Computed values

beta-Si3N4 (P63/m, hexagonal), nitrogen on the silicon site, spin-polarized, total moment 1 μB at charge state 0 and 0 μB at charge state -1, not the lowest-energy structure but a metastable one at charge state -1 / HISS (remark: such values missed their lab check) / relaxation energy (charge 0, from the geometry of charge -1): 0.74 eV / Huang Rhys factor (charge 0, from the geometry of charge -1): 10 / effective phonon energy (charge 0, along the 0/-1 configuration coordinate): 62 meV / relaxation energy (charge -1, from the geometry of charge 0): 0.74 eV / Huang Rhys factor (charge -1, from the geometry of charge 0): 10 / effective phonon energy (charge -1, along the 0/-1 configuration coordinate): 60 meV